Simulation summary

[PBEsol] Fe₂NbSr₃Se₉ in P-3m1: E_form = -0.84 eV atom⁻¹
[PBEsol] AuLiSr₂O₄ in P4/mmm: E_form = -1.97 eV atom⁻¹
[rMS-RPBEl] Cr₂MoNbC₂ in Pm: E_form = -0.10 eV atom⁻¹
[r2SCAN] RuCa₂LiO₆ in I4/m: E_form = -2.04 eV atom⁻¹
[r2SCAN+D3(BJ)] C₃Se₈ in P-1: E_form = 0.36 eV atom⁻¹
[r2SCAN+rVV10] In₂Sc₅N₇ in C2/m, ordered C2/m structure with 48% unlike-atom pairs (remark: doubtful: it includes the strain energy of another functional's geometry): E_form = -1.62 eV atom⁻¹
[r2SCAN] MnTi₂F₉ in P-3m1: E_form = -3.49 eV atom⁻¹
[HSE06] Be₄KAs₃ in P4/mmm: E_form = -0.35 eV atom⁻¹
[HSE06] InGe2 in I4/mmm (remark: doubtful: it relaxed to a cell whose proportions differ from the given one's by over 8%): E_form = 0.32 eV atom⁻¹
[PET-OMat-S (machine-learned potential)] Sr4Pt3P in Pmm2: E_form = -0.87 eV atom⁻¹
[PBEsol] AgOF in C2/m: E_form = -0.53 eV atom⁻¹
[HSE06] PdCo₂Fe₄Mn in P4/mmm (remark: doubtful: it includes the strain energy of another functional's geometry): E_form = -0.13 eV atom⁻¹
[mBEEF] PtZr₂S₂Se₄ in P3m1 (remark: doubtful: it includes the strain energy of another functional's geometry): E_form = -1.18 eV atom⁻¹
[PBEsol] GaNi₂Cr in Pm-3m (remark: not the ground state): E_form = -0.11 eV atom⁻¹
[optB88-vdW] Pb₅S₃SeTe in R3m (remark: doubtful: it includes the strain energy of another functional's geometry): E_form = -0.68 eV atom⁻¹
[RPA@r2SCAN] Sn₅In₂ in R-3m: E_form = 0.11 eV atom⁻¹
[PBEsol] Mn₂Ba₆N₆O in R-3: E_form = -1.04 eV atom⁻¹
[LDA] ordered HgS₀.₇₅Te₀.₂₅ in Pm (remark: doubtful: it includes the strain energy of another functional's geometry): E_form = -0.22 eV atom⁻¹
[WC] CsBrF2 in P63/mmc: E_form = -1.83 eV atom⁻¹
[r2SCAN] PbCo₅Ge in P4/mmm (remark: doubtful: the cell isn't fully relaxed): E_form = 0.41 eV atom⁻¹
[HSE06] Sc4AgNi2Cd in R-3m: E_form = -0.32 eV atom⁻¹
[vdW-DF-C09] SnPb₃S₂Se₂ in Pmm2 (remark: doubtful: it includes the strain energy of another functional's geometry): E_form = -0.64 eV atom⁻¹
[r2SCAN] Ga₄In₃AlN₆Sb₂ in Pm: E_form = -0.20 eV atom⁻¹
[PBEsol] ZrPbIn₂O₆ in R3: E_form = -2.04 eV atom⁻¹
[MACE-MPA-0 (machine-learned potential)] ZnHg₂Be₂Te₅ in I-4m2: E_form = -0.28 eV atom⁻¹
[HSE06+D3(BJ)] Ge₄SSe₆Te in P3m1: E_form = -0.17 eV atom⁻¹
[PBEsol] Be₄ZnSeTe₄ in Imm2: E_form = -0.41 eV atom⁻¹
[SevenNet-0 (machine-learned potential)] Cr₃S₄ in R-3: E_form = -0.69 eV atom⁻¹ [experiment: Cr3S4 (brezinaite, C2/m): formation enthalpy = -599.2 kJ/mol (298.15 K)]
[MACE-MPA-0 (machine-learned potential)] PbSnGe₂ in Pmc2₁: E_form = 0.13 eV atom⁻¹
[PBEsol] SnFe₂Mn in P4/mmm: E_form = 0.08 eV atom⁻¹
[PET-OMAD-S (machine-learned potential)] AlZn₃Ba₄ in Pmm2: E_form = -0.14 eV atom⁻¹
[MS-B86bl] Ag₄SeF₂ in P2₁/m (remark: doubtful: it includes the strain energy of another functional's geometry): E_form = -0.44 eV atom⁻¹